Computed values

Within DFT (PBEsol), trigonal GaSrGeH (P3m1) ((0001) biaxial strain, ε∥ = +3%, ε⊥ = 0) is found to have an avg. NN distance rNN of 2.147 angstrom, a shortest Ga nearest-neighbour distance of 1.746 angstrom and a first-shell Ga bond distance (max.) of 1.746 angstrom.